With r²SCAN with HSE06 band edges, we obtain for a vacancy on the zinc sublattice in BeZnSe₂ (I4̄2d) (in the growth environment that most promotes this defect) a formation energy with the Fermi level at midgap of 0.21 eV.
With r²SCAN with HSE06 band edges, we obtain for Sb vacancy in AgNiSbS3 (P212121) (in the growth that favours it most) a formation energy with the Fermi level at midgap of 1.66 eV.
Calculations on a fluorine-on-oxygen substitution in thallium tellurite (P2₁/c) (site 4e, (x, y, z) = (0.11, 0.7, 0.34), μ limit with the lowest defect E_form) with r²SCAN+rVV10 with HSE06 band edges yield a formation energy with the Fermi level at midgap of 0.27 eV.
Calculations on a germanium self-interstitial in Ca₄GeP₄ (P4₂/nmc) (in the growth environment that most promotes this defect) with r²SCAN with HSE06 band edges (remark: further charges may be stable) yield a formation energy with the Fermi level at midgap of 1.68 eV.
Calculations on a vacancy on the oxygen sublattice in Hg₂GeO₄ (Fddd) (at the chemical potentials of the host's decomposition phases) with r²SCAN+rVV10 with HSE06 band edges (remark: further charges may be stable) yield a formation energy with the Fermi level at midgap of 0.82 eV.
Calculations on As on P's site in BaAu2P4 (Fddd) (in the growth that favours it most) with r²SCAN with HSE06 band edges yield a formation energy with the Fermi level at midgap of 0.09 eV.
With r²SCAN with HSE06 band edges, we obtain for Al on Si's site in Mg2GeSiN4 (Pmn21) (in the growth that favours it most) (remark: further charges may be stable) a formation energy with the Fermi level at midgap of 0.46 eV.
Calculations on a tin-on-bismuth substitution in Bi₄Au₃Sm₃ (I4̄3d) (in the growth environment that most promotes this defect) with r²SCAN+rVV10 with HSE06 band edges yield a formation energy with the Fermi level at midgap of 0.20 eV.
With r²SCAN with HSE06 band edges, we obtain for P on Ga's site in Ga5P3Se3 (Pmm2) (site 1a at 0 0 0, in the growth that favours it most) (remark: further charges may be stable) a formation energy with the Fermi level at midgap of 2.08 eV.
Calculations on La on Ca's site in Ca3SbBO3 (P63/mmc) (site 2b at 0 0 0.25, in the growth that favours it most) with r²SCAN with HSE06 band edges (remark: further charges may be stable) yield a formation energy with the Fermi level at midgap of 0.51 eV.
With r²SCAN+rVV10 with HSE06 band edges, we obtain for a strontium-on-silver substitution in AgYBaSe₃ (Cmcm) (in the growth environment that most promotes this defect) a formation energy with the Fermi level at midgap of 3.12 eV.
With r²SCAN with HSE06 band edges, we obtain for magnesium in an interstitial position in zincblende silicon carbide (in the growth environment that most promotes this defect) (remark: further charges may be stable) a formation energy with the Fermi level at midgap of 4.53 eV.